gaseous AuCl (name: gold monochloride) was studied in ωB97M-V//ωB97X-D3(BJ) (remark: not checked against measurements), where its vertical electron affinity equals 1.89 eV, its EA_ad equals 2.02 eV and its VDE of the anion equals 2.22 eV.

Within r2SCAN+rVV10, aniline adsorbed on (0001)-oriented Ru with a (2×2) superstructure of hcp-bound O (one O per four surface Ru atoms) (A = 1.01 nm² per cell) is found to have a shift in the slab cell's dipole moment caused by adsorption (positive end towards vacuum counted as positive) of 0.51 e Å, a ΔWF upon adsorption of -0.92 eV, a zero-point energy correction to the adsorption energy of 0.07 eV and a ΔS_ads (harmonic, 250 °C, 1 bar) of -187 J/(mol K).

Within LAK ΔSCF on r2SCAN geometries, an In atom (neighbours O at 2.10, 2.19, 2.22, 2.27 and 2.28 Å; H at 1.89 Å; nearest metal In at 3.24 Å; 1.89 Å from the defect) at an O vacancy holding two H (charge 0; as two H on metals; the missing O was bonded to 2 In and 2 Zn; nearest metals In at 2.2 Å, In at 2.2 Å, Zn at 2.6 Å, Zn at 3.1 Å and In at 3.7 Å) in a-InGaZnO (In:Ga:Zn = 2:1:2) (remark: not checked against measurements; a learned potential made the glass) is found to have an In 3d binding energy relative to the average for indium in the defect-free film of -0.07 eV.

Within HSE06 on r2SCAN geometries, slip by 1/3[1-100] on (0001) in hexagonal AlN in P6₃mc (slip between the narrowly spaced planes (glide set), biaxial in-plane strain of +2%) (remark: not checked against measurements) is found to have an unstable stacking fault energy γ_usf with relaxation only normal to the slip plane of 2282 mJ/m² and a generalized stacking fault energy (GSFE) at the end of the slip path, relaxed only normal to the fault plane of 297 mJ/m².

the reaction MoCp(CO)2(NO)* → MoCp(CO)(NO)* + CO* on Mo(110) precovered with 11.4 O per nm² (1.75 nm² cell) was studied in harmonic transition-state theory on optB88-vdW//rev-vdW-DF2 (remark: the same calculation in rev-vdW-DF2 missed its lab check on clean surfaces' barriers; the layer rearranges into a higher form than its reference, and a lower one may exist; the layer has a lower arrangement that the search missed; the barrier may be too high, as the path starts above the reactants' lowest state), where its 200 °C forward rate constant, log10(k/s⁻¹) equals -0.8, its 300 °C forward rate constant, log10(k/s⁻¹) equals 1.5, its 400 °C forward rate constant, log10(k/s⁻¹) equals 3.0 and its log10 of the reverse rate coefficient in s⁻¹ per surface site at 300 °C, for unit coverages of the reacting species equals -2.6.

Within r2SCAN+rVV10, the band of the bend of CH bonded to two C and Hf (mixed with the C-C stretch of CH bonded to two C and Hf; the 4th highest in wavenumber of 8 such; 3 modes per cell) at the reacting site after the step O-H* + Hf(MeCp)2Me(OMe) → O-Hf(MeCp)2(OMe)* + CH4 on hydroxylated α-Al2O3(0001), with 15.3 bridging OH per nm² (1.4 nm² cell) (remark: the product may have lower forms) is found to have a proportion of the band due to the named motion of 63 %.

the reaction SiF₃Br(g) + e⁻ → SiF₂Br⁻(g) + F(g) was studied in B2GP-PLYP-D3(BJ)//ωB97X-D3(BJ) (remark: not checked against measurements), where its thermochemical threshold E_th(0 K) equals 4.07 eV.

Within rev-vdW-DF2, the reaction AlI* + H* → Al* + HI* on Al-terminated γ-TiAl(110) (remark: this method puts whole depositions too far uphill) is found to have a surface reaction energy ΔE, each adsorbate in its own cell of 2.48 eV.

the dissociation of rearranged MoCl₆⁺ into MoCl₅ and Cl⁺ in the gas phase was studied in ωB97M-V//ωB97X-D3(BJ) (remark: not checked against measurements; far from the other functionals), where its E_diss at 0 K equals 5.18 eV.

Within B2GP-PLYP-D3(BJ)//ωB97X-D3(BJ), the gas-phase dissociative ionization e⁻ + AlOF → AlF⁺ + O + 2 e⁻ (remark: not checked against measurements) is found to have a thermochemical threshold E_th(0 K) of 13.76 eV.

Sn(NCO)₄ → Sn(NCO)₃ + NCO (gas phase) was studied in B2GP-PLYP-D3(BJ)//ωB97X-D3(BJ) (remark: not checked against measurements), where its bond dissociation energy (BDE) at 0 K equals 3.68 eV.

the RuAl(110) (CsCl-type) / TiN(111) (rock-salt, 11 atomic layers, N-terminated) / RuAl(110) (CsCl-type) stack (stacking sequence from the bottom, 6:10:6 surface-cell match, coherency strain at most 1.6%, relative azimuthal rotation of close-packed rows between neighbours 19° then 19°) was studied in RPBE (remark: the same calculation in r2SCAN missed its lab check; an idealized interface), where its W_a, TiN/overlying RuAl interface equals 2.00 J/m².

W in place of one Si atom 5.4 Å below the Si-terminated C49-TiSi2(021) surface (axes a < c < b) was studied in RPBE on rescaled rev-vdW-DF2 geometries (remark: the same calculation in rev-vdW-DF2 missed its lab check on pure metals; the real surface would probably be partly covered by its own adatoms), where its W-for-Si substitution energy vs. solid tungsten and silicon equals 1.84 eV.

The reaction HF(g) → HF(surface, split or whole) on rearranged form of fluorinated rutile TiO2(110), with terminal F and bridging F, after adsorbing 3.5 HF per nm² (1.15 nm² cell) was studied in HSE06//r2SCAN+rVV10 (remark: not checked against measurements; a rebuilt layer, which a real surface needn't reach; sensitive to the slab's thickness), where its average ΔE of reaction over the coverage range from zero to the present coverage equals -0.75 eV and its interval-averaged reaction energy (coverage from 1.7/nm² to the current coverage) equals -0.80 eV.

the dissociation of adsorbed TiNCl₃ into adsorbed TiNCl₂ and Cl on the N/Ti-terminated TiN(100) surface was studied in RPBE//rev-vdW-DF2 (remark: this method puts whole depositions too far uphill), where its surface reaction energy ΔE, each adsorbate in its own cell equals 0.06 eV.

W replacing Zr (W_Zr) in orthorhombic ZrO₂ in Pca2₁ was studied in hybrid DFT (HSE06) (remark: spin-orbit coupling matters here, and is left out; less sure for a partly filled d or f shell; the host's gap may be too narrow), where its (-1/-3) defect level above the top of the valence band equals 4.95 eV and its (-1/-3) defect level below the bottom of the conduction band equals 0.58 eV.

Interstitial Ru in Ta3N5 in Cmcm was studied in DD-RSH-CAM (remark: a lower state may be missing; less sure for a partly filled d or f shell; this method missed its lab check), where its (+4/+2) defect level above the top of the valence band equals 0.52 eV, its (+4/+2) defect level below the bottom of the conduction band equals 1.78 eV, its (+2/+1) defect level above the top of the valence band equals 1.30 eV, its (+2/+1) defect level below the bottom of the conduction band equals 1.00 eV, its (+1/0) defect level above the top of the valence band equals 2.14 eV and its (+1/0) defect level below the bottom of the conduction band equals 0.16 eV.

the aqueous equilibrium [ReO3(OH)(H2O)] + Cl⁻ + H⁺ ⇌ [ReO3Cl(H2O)2] was studied in r2SCAN-D4/SMD//B3LYP-D4 with 12 explicit outer waters (remark: not checked against measurements, and ωB97M-V/SMD's mean absolute error on binding constants is 1.8 log units; a species may have a lower form), where its base-10 logarithm of the equilibrium constant at 25 °C equals -5.2.

Within r2SCAN+rVV10, a surface O atom (bonded to H and Si, and to Al of the adsorbate; donating an H bond to O; 1.3 Å below the adsorbate-free surface's top heavy atom) beside intact adsorbed AlEt3 on amorphous SiO2 with 4.1 OH per nm² (coverage 0.69 per nm²) (remark: one small patch, and a learned potential made the glass; the surface is metastable, as it has a lower form; at best metastable, as a reacted form is lower) is found to have a r(O-H) of 0.97 angstrom, a r(O-Si) of 1.66 angstrom, a distance from surface O to the bonded Al atom of the adsorbate of 2.01 angstrom and a H-to-acceptor separation in the H bond donated to oxygen of 2.17 angstrom.

Within transition-state theory on RPBE//r2SCAN+rVV10, the etch step (*Ge)3GeF + HF(g) + H2O(g) → (*Ge)2GeF2 + *GeH + H2O(g) (HF breaking the Ge-Ge back bond, with H2O as the proton's relay) on (111) surface of germanium with every outermost atom terminated by a single hydrogen atom (simulation cell of 1.25 nm²) (remark: r2SCAN+rVV10 missed its lab check on barriers) is found to have a base-10 logarithm of the first-order rate constant in s⁻¹ for reaction of the adsorbed reactant at 25 °C of -30.4, a base-10 logarithm of the first-order rate constant in s⁻¹ for reaction of the adsorbed reactant at 250 °C of -12.6 and a base-10 logarithm of the first-order rate constant in s⁻¹ for reaction of the adsorbed reactant at 600 °C of -3.0.

tetragonal BaCu₈P₄ in I4/m (crystal structure from r2SCAN) was studied in r2SCAN + SOC + Boltzmann transport with a constant mean free path (remark: the same calculation in r2SCAN missed its lab check; so anisotropic that a polycrystal's value can lie far from the mean), where its ordinary Hall coefficient R_0 at 295 K in a weak field parallel to a (negative for electron-like carriers) equals 3.69 ×10⁻¹⁰ m³/C, its ordinary part of the weak-field Hall coefficient at 295 K for H//c (R_H < 0 if electron-like) equals 3.77 ×10⁻¹⁰ m³/C and its 295 K ordinary Hall coeff. (low field, avg. over directions, − for electrons, + for holes) equals 3.72 ×10⁻¹⁰ m³/C.

Within r2SCAN+rVV10//rev-vdW-DF2, CH₃NCH* → CH₃N* + CH* on the Si-terminated (10-11) surface of hexagonal MoSi₂ (remark: the same calculation in rev-vdW-DF2 missed its lab check; the barrier may be too low, as DFT didn't follow the whole path) is found to have a transition-state energy relative to the adsorbed reactant of 1.19 eV.

Mg on Sn's site in rutile SnO2 in P42/mnm (charge -1, spin 1/2, about Cs symmetry, nucleus: Sn with 6 O at 2.02 to 2.09 Å, 4.78 Å from the atom with the most spin, mean of 2 alike) was studied in DD-PBE0 on HSE06 geometries, where its net spin within the atom's Voronoi cell equals 0.000 electrons.

Within rev-vdW-DF2, the Ta(CH₃O)₂* + H* -> Ta(CH₃O)* + CH₃OH* step on the Al-terminated Al₃Ta(110) slab (remark: this method missed its lab check; the saddle is only one stage's, and another may be higher; DFT didn't follow the whole path) is found to have an energy barrier measured from the isolated adsorbed reactants of 1.47 eV.